Simulation summary

DFT (r2SCAN) run on dangling bond on a silicon atom with two Si and one O nearest neighbors, in the vicinity of the HfSiO4/Si(001) interface, 0.7 Å into the Si from interface 1, the upper (001) face of Si against HfSiO4, total charge 0, reaction: Si• + HCl → Si-Cl + H (remark: one path at one site in one model; not checked against measurements) finished: reaction energy ΔE_r with non-interacting reactants and non-interacting products = 0.59 eV